DFT results

Crystal, Space group, System, Method, Result
NdP5, P21/m, "(110) surface, ending in half a plane of P over P and P", r2SCAN, WF 4.92 eV
delafossite LaCuO2, R-3m, "nitrogen substitutional on oxygen (N_O), in the growth regime where the defect forms most readily", r2SCAN with HSE06 band edges, defect formation energy E^f for a mid-gap Fermi level 3.71 eV
3C-SiC, F-43m, Mo on Si's site, HSE06, double donor level (2+/+) above Ev 0.67 eV; double donor level (2+/+) below Ec 1.56 eV; donor level (+/0) above Ev 1.29 eV; donor level (+/0) below Ec 0.94 eV
mawbyite (PbFe2(AsO4)2(OH)2), -, "(20-1) facet, outermost layer a half-occupied layer of PbFe2, subsurface 2 O, from the bulk band edges", HSE06, ionization potential (IP) 7.97 eV